DFT results

SrTiN2O8 (C2/c); r²SCAN; shortest Sr–neighbor distance in the first coordination shell: 2.543 Å; maximum distance from Sr to its first-shell neighbors: 2.709 Å
Sr2Bi2O2Se3 (C2/m); HSE; shortest Sr–neighbor distance in the first coordination shell: 2.473 Å; maximum distance from Sr to its first-shell neighbors: 2.493 Å
Sr2NbN3 (C2/c); HSE; shortest Sr–neighbor distance in the first coordination shell: 2.599 Å; maximum distance from Sr to its first-shell neighbors: 2.844 Å
strontium copper tungstate (Sr2CuWO6) (C2/m); r²SCAN; shortest Sr–neighbor distance in the first coordination shell: 2.486 Å; maximum distance from Sr to its first-shell neighbors: 2.758 Å
SrMg4O5 (C2/m); r²SCAN; shortest Sr–neighbor distance in the first coordination shell: 2.422 Å; maximum distance from Sr to its first-shell neighbors: 2.573 Å